Task: estimate the DD-PBE0 + transition-state theory with r2SCAN prefactors result for O-site vacancy in a low-density amorphous InGaZnO$_4$ model (5.24 g/cm³) (averaged over samples) (remark: a learned potential made the glass; not checked against measurements).
Answer: activation energy of the defect's diffusivity (charge +2, 100 to 400 °C) 1.73 eV